{"formula": "4L MoSe2 with the stacking sequence AbA/BcB/CaC/AcA", "case": "atomic planes listed from the bottom, A/B/C for anions and a/b/c for cations", "xc": "optB86b-vdW", "remark": "not checked against measurements", "lattice constant a (taken from the isolated layer and kept fixed) [angstrom]": 3.291, "interlayer E_bind (per interface) [meV/Å^2]": 25.10, "electrostatic potential difference (vacuum above minus vacuum below) [mV]": -105.2, "out-of-plane 2D polarisation (positive upwards) [pC/m]": -0.931}
{"formula": "dissociative ionization of gas-phase MoO2F by electron impact to give MoOF⁺ + O + 2e⁻", "xc": "PBE0-D3(BJ)//ωB97X-D3(BJ)", "remark": "not checked against measurements", "0 K thermochemical limit for the reaction [eV]": 14.58}
{"formula": "a-HfO2 (6.7 OH/nm²)", "case": "reaction [C5H7O2]* + Ru(tmm)(CO)3 → [C5H7O2]Ru(tmm)(CO)2* + CO (Ru(tmm)(CO)3 = tricarbonyl(trimethylenemethane)ruthenium) at a full inhibitor layer of acetylacetone (enol) (bound by Hacac + OH* → C5H7O2* + H2O; 3.3 per nm²), surface cell area 1.19 nm², p = 10 Pa", "xc": "transition-state theory on r²SCAN+rVV10", "remark": "not checked against measurements; one patch of a glass that a learned potential made; with estimated vibrations", "kB T² d ln k/dT for the reaction from the adsorbed state at 250 °C [eV]": 2.34, "log10 A (s⁻¹), reaction from the adsorbed state, 250 °C": 13.2, "base-10 logarithm of the unimolecular rate constant from the adsorbed state in s⁻¹ at 250 °C": -9.3, "decadic logarithm of the reverse reaction rate constant, k in s⁻¹, at 250 °C": 8.1, "log10 of the reactive sticking coefficient at 250 °C": -22.7}
{"formula": "amorphous In-Ga-Zn oxide (In:Ga:Zn = 2:1:1)", "case": "O atom (bonded to 1 In, 1 Ga and 2 Zn at 1.90 to 2.28 Å), defect-free, quenched sample 5", "xc": "LAK on r²SCAN geometries", "remark": "such values missed their lab check; a learned potential made the glass", "oxygen-17 quadrupolar coupling C_Q [MHz]": -1.91}
{"formula": "gas-phase reaction SiCpH3 → SiH3 + Cp", "xc": "PBE0-D3(BJ)", "remark": "not checked against measurements", "BDE_298 [kJ/mol]": 286.5, "ΔS(298 K, 1 bar) for the reaction [J/(mol K)]": 175}
{"formula": "a-Al2O3 (7.2 OH/nm²)", "case": "reaction O-[C6H15Si]* + MoO2Cl2 → O-MoOCl2(O[C6H15Si])* at a full inhibitor layer of butyl(dimethylamino)dimethylsilane (bound by SiMe2(nBu)(NMe2) + H* → SiC6H15* + C2H7N; 2.7 per nm²), surface cell area 1.11 nm², p = 10 Pa", "xc": "transition-state theory on HSE06-D3(BJ)//r²SCAN+rVV10", "remark": "not checked against measurements; a higher saddle may lie on the way; an unconfirmed saddle; one patch of a glass that a learned potential made; the slab has a lower form; with estimated vibrations", "kB T² d ln k/dT for the reaction from the adsorbed state at 400 °C [eV]": 1.20, "base-10 logarithm of the unimolecular rate constant from the adsorbed state in s⁻¹ at 400 °C": 2.5, "decadic logarithm of the reverse reaction rate constant, k in s⁻¹, at 400 °C": 2.0, "log₁₀ of the forward reaction rate per surface site (s⁻¹) at 400 °C, back reaction ignored": -6.8}
{"formula": "low-density non-crystalline InGaZnO4 (mass density 5.24 g/cm³)", "case": "O atom (neighbours Ga at 1.85 Å (which has 4 O), Ga at 1.91 Å (5 O), Ga at 1.92 Å (4 O)), pristine, quenched model 2, 1 eV broadening, energies calibrated against the measured ZnO peak", "xc": "r²SCAN with a full core hole", "remark": "such values missed their lab check; a learned potential made the glass", "oxygen K-edge XAS onset (0.25 Mb cross-section threshold) [eV]": 533.10, "E_centroid (O K-edge XAS, 528–548 eV) [eV]": 538.84, "O K-edge NEXAFS peak position (1st of 4) [eV]": 534.9, "O K-edge absorption peak energy (2nd of 4 peaks) [eV]": 536.9, "photon energy at the 3rd of 4 O K-edge absorption maxima [eV]": 543.2, "energy position of peak 4 of 4 in the O K-edge X-ray absorption near-edge structure [eV]": 547.1}
{"formula": "*BCl2 → *BCl + *Cl over Mo(111)", "xc": "r²SCAN+rVV10//rev-vdW-DF2", "remark": "not checked against measurements", "ΔE of reaction with adsorbates at infinite separation [eV]": -1.56}